Task: estimate the r²SCAN result for hexagonal Ir₂Sc (P6₃/mmc).
Answer: interband ε_2 at 0.5 eV 75, interband ε_2 at 0.75 eV 82, interband ε_2 at 1 eV 56, interband ε_2 at 1.25 eV 46, interband ε_2 at 1.5 eV 39 and interband ε_2 at 2 eV 44

Task: estimate the r2SCAN+rVV10 result for monoclinic Y₄TeSe₅ (C2/m).
Answer: Se 4p-band center vs. VBM (occupied states) -1.90 eV